Formula & Space group & Case & Theory & Fluorine adsorption energy calculated with the r²SCAN functional [eV] \\
\hline
Zr4Co & I4/mmm & (001) surface & r2SCAN & -2.635 \\
Hf₃CN₂ & P-3m1 & (01-12) surface, slab: large & r2SCAN & -2.73 \\
Heusler Co2FeSn & Fm-3m & (110) surface & r2SCAN & -0.905 \\
Ta5Nb3 & P4/mmm & - & r2SCAN & -2.201 \\